{"formula": "Ti₂TaGeB₄", "sg": "No. 156", "xc": "r2SCAN meta-GGA", "formation energy from the elements [eV atom⁻¹]": -0.87}
{"formula": "Fe2GeO5", "sg": "I41/amd", "xc": "r2SCAN meta-GGA", "formation energy from the elements [eV atom⁻¹]": -1.63}
{"formula": "BaAlSiH", "sg": "Pmn21", "xc": "r2SCANh", "formation energy from the elements [eV atom⁻¹]": -0.54}
{"formula": "ScNiSi", "sg": "No. 62", "xc": "DFT (PBE)", "formation energy from the elements [eV atom⁻¹]": -0.89}